DFT results

monoclinic Ti₅Fe₂MgLi₂N₁₀ (Cm) / r²SCAN / formation energy from the elements -1.23 eV per atom
BaSrPd4Si4 (P4/mmm) / r²SCAN / bulk modulus B 64 GPa
SrZr2N3 (P63mc), (10-10) surface / r²SCAN / work function Φ 2.67 eV
Nb5Ga2C4 (P63/mmc) / r²SCAN / bulk modulus B 208 GPa
orthorhombic Pb₅Ga₆O₁₄ (lead gallium oxide) (Cmc2₁), (110)-oriented surface, slab: large / the study of adsorption in HSE06 (starting from r2SCAN's structures) / adsorption energy E_ads of OH calculated with the HSE06 hybrid functional 0.48 eV
HfNi3Cu2 (R3m), (10-14) surface, no spin / r²SCAN / specific surface energy 2.30 J/m^2
monoclinic CaScHf₃N₅ (calcium scandium hafnium nitride) (C2/m) / GGA-PBEsol / bulk modulus B 224 GPa
Zr7C3O6 (P-31m), interstitial He / r²SCAN (remark: in a cell of 16 atoms) / Eb of one added He atom -0.40 eV / ΔV on adding one He atom 2.4 Å^3
monoclinic Hf-Zr-Ni compound HfZr₂Ni₂ (C2/m) / r²SCAN / formation energy from the elements -0.35 eV per atom
triclinic Mg₄ZrN₄ (magnesium zirconium nitride) (P1̄) / r²SCAN / bulk modulus B 113 GPa
CuBe4AlO6 (P63/mmc), (11-21) surface / r2SCAN+U / specific surface energy 1.68 J/m^2
cubic CeTh₃O₈ (cerium thorium oxide) (I4̄3m) / r²SCAN / total magnetic moment per atom 0.00 Bohr magnetons per atom
tetragonal Zr₂SiO₆ (I4₁/a) / r²SCAN / elastic shear modulus 59 GPa / E 162 GPa
CaNi4Zn9 (I4/mcm) / r²SCAN / elastic shear modulus 26 GPa / E 73 GPa
monoclinic Cs₂GaNH₂F₄ (P2₁), (001)-oriented surface / r²SCAN / specific surface energy 0.22 J/m^2
monoclinic KNbTe₂ (potassium niobium telluride) (Cm) / r2SCAN+rVV10 / bulk modulus B 44 GPa
rhombohedral LaCu₄P₂ (lanthanum copper phosphide) (R3̄m) / DFT-LDA / total magnetic moment per atom 0.00 Bohr magnetons per atom
trigonal AlGa₅Sb₅As (P3m1) / r2SCAN+rVV10 / average volume per atom 27.5 A^3/atom
monoclinic CdSnF₄ (cadmium tin fluoride) (C2/c) / GGA-PBEsol / crystal density 5.64 g/cc / energy above the convex hull of competing phases 23 meV per atom
tetragonal GaZrCl (gallium zirconium chloride) (P4/nmm) / r²SCAN / elastic shear modulus 29 GPa / E 70 GPa
OsIr2 (Immm), (101) surface / r2SCAN+rVV10 / work function Φ 5.56 eV
rhombohedral Ni-Ir-Pt compound Ni₂IrPt (R3̄m), (101̄7)-oriented surface / r²SCAN / specific surface energy 2.19 J/m^2
SnGe9 (I-4), (341) surface / r2SCAN+rVV10 / specific surface energy 1.22 J/m^2
CsYCdSe3 (Cmcm) / G0W0 from r2SCAN, before the exciton / theoretical fundamental gap from G0W0 without electron–hole interaction 3.73 eV